Computed values

Mg₂LaPt [Cmcm, orthorhombic] by HSE06 → N(E) within ~0.2 eV of E_F 0.456 states/eV per atom
Ti₂Ru (010) [Cmcm, orthorhombic], 6.6 Å thick by PBEsol → N(E) within ~0.2 eV of E_F 1.484 states/eV per atom
Ru4GeSi3 [P4/mmm], (110) surface, 4.1 Å film by r2SCAN → N(E) within ~0.2 eV of E_F 0.657 states/eV per atom
LaY4Al5 [P4/mmm], (101) surface, 10.6 Å film by HSE03+SOC → N(E) within ~0.2 eV of E_F 0.569 states/eV per atom
Hf₄C₃N [P4/mmm, tetragonal] by r2SCAN → N(E) within ~0.2 eV of E_F 0.165 states/eV per atom
ScPtPdZn (100) [I-4m2, tetragonal], 8.2 Å thick by PBEsol → N(E) within ~0.2 eV of E_F 0.586 states/eV per atom
HfPdZn₄ (110) [P4/mmm, tetragonal], 10.6 Å thick by LDA → N(E) within ~0.2 eV of E_F 0.520 states/eV per atom
Ni₅Ga₂Sb (100) [I4/mmm, tetragonal], 9.3 Å thick by rMS-RPBEl (remark: doubtful: the average over energy may be far from the value at the Fermi level itself, and can even change the other way) → N(E) within ~0.2 eV of E_F 0.627 states/eV per atom
Ba6PtAs2 [C2/m], (010) surface, 9.2 Å film by rMS-RPBEl → N(E) within ~0.2 eV of E_F 0.670 states/eV per atom
Co₃PtPd₂ (100) [C2/m, monoclinic], 5.5 Å thick by PBEsol → N(E) within ~0.2 eV of E_F 1.259 states/eV per atom, spin polarization near E_F -67.98 %, highest spin magnetic moment among all atomic sites 1.983 μ_B
AgIn₂Sn₂ (100) [I4mm, tetragonal], 13.0 Å thick by HSE06 → N(E) within ~0.2 eV of E_F 0.394 states/eV per atom
Pd₂Au₂Ag₃ (110) [C2/m, monoclinic], 3.7 Å thick by PBEsol (remark: doubtful) → N(E) within ~0.2 eV of E_F 0.517 states/eV per atom